DFT results

4H-SiC (P63mc), Al on Si's site next to Be on Si's site, 4H polytype, charge 0, spin 1/2, on the hexagonal site of Si and the quasi-cubic site of Si, about Cs symmetry, nucleus: Si with 4 C at 1.87 to 1.91 Å, 1.87 Å from the atom with the most spin, mean of 2 alike | HSE06 (remark: the ground state is unsure; may be spin-contaminated; the isotropic part lacks core polarization) | isotropic ²⁹Si hyperfine coupling a 22.4 MHz | axial ²⁹Si hyperfine coupling b (A∥ = a + 2b) -1.20 MHz
elemental silicon, substitutional beryllium (Be_Si), charge -1, spin 1/2, about Cs symmetry, nucleus: Si with 4 Si at 2.36 to 2.37 Å, 3.91 Å from the atom with the most spin | PBEsol on HSE06 geometries (remark: probably depends on the cell's size; the isotropic part lacks core polarization) | isotropic ²⁹Si hyperfine coupling a -4.98 MHz | axial ²⁹Si hyperfine coupling b (A∥ = a + 2b) -2.93 MHz